{"formula": "H2 on Mo(111)", "xc": "detailed balance with unit sticking on r2SCAN+rVV10//rev-vdW-DF2", "remark": "the same calculation in rev-vdW-DF2 missed its lab check on binding energies", "log10 k_des(200 °C) in s⁻¹": 11.6, "log10 k_des(300 °C) in s⁻¹": 12.0, "log10 k_des(400 °C) in s⁻¹": 12.3}
{"formula": "Hhfac adsorbed on Ru(0001)", "case": "Hhfac: hexafluoroacetylacetone (enol)", "xc": "detailed balance with unit sticking on r2SCAN+rVV10//rev-vdW-DF2", "remark": "the same calculation in rev-vdW-DF2 missed its lab check on binding energies", "log10 k_des(200 °C) in s⁻¹": -10.9, "log10 k_des(300 °C) in s⁻¹": -5.6, "log10 k_des(400 °C) in s⁻¹": -2.0}